Calculated properties

r2SCAN on HSE06 geometries run on monoclinic hafnium oxide (P2_1/c), Ag interstitial, charge +2, spin 1/2, about Ci symmetry, nucleus: O with 1 Ag at 2.07 Å and 3 Hf at 2.13 to 2.23 Å, 2.07 Å from the atom with the most spin, mean of 2 alike (remark: in a test radical the isotropic part was over 25% off the all-electron value) finished: ¹⁷O hyperfine coupling (Axx + Ayy + Azz)/3 = -38.2 MHz, axial component of the ¹⁷O hyperfine tensor, (A∥ − A_iso)/2 = -26.4 MHz